{"formula": "initially clean a-HfO2 after O → 2 Cl exchange at 0.8 O sites per nm²", "case": "reaction O(surface) + 2 HCl(g) → 2 Cl(surface) + H2O(g), surface unit cell of 1.20 nm²", "xc": "RPBE//r²SCAN+rVV10", "remark": "not checked against measurements; one patch of a glass that a learned potential made", "avg. reaction energy, zero to current coverage [eV]": -1.84}